| Crystal | Case | Theory | Remark | net Bader charge of the titanium atom in the ground state [e] | net Bader charge of the core-ionized titanium atom, core-hole charge included [e] |
|---|---|---|---|---|---|
| fluorine-terminated anatase TiO2(101) (5.2 terminal F/nm², 5.2 bridging F/nm²) | surface Ti atom (bonded to 5 O, and to O of the adsorbate; 2.6 Å below the adsorbate-free surface's top heavy atom) beside reacted MoO2Cl2 (turned into Cl2FMoO2 (with F from the slab, on F and Ti)), 0.86 nm⁻² coverage | r2SCAN on r2SCAN+rVV10 geometries | other products may be lower | 2.33 | 2.12 |